DFT results

crystal, case, functional, remark, Ta 4f7/2 core-level binding energy relative to EF (calibrated against one experimental peak) [eV]
"bare cubic TaN(100), distorted", "surface Ta atom (bonded to 5 N, and to F of the adsorbate; 0.6 Å below the adsorbate-free surface's top heavy atom; one of 2 alike) beside intact adsorbed BF3, coverage 0.65 per nm²", RPBE ΔSCF on r2SCAN+rVV10 geometries, "its lab check passed, but had no case like this; the thin slab distorts; the surface is metastable, as it has a lower form; the slab is probably too thin, so it may be 0.4 eV off; its calibration, in a metal, may not carry over", 23.83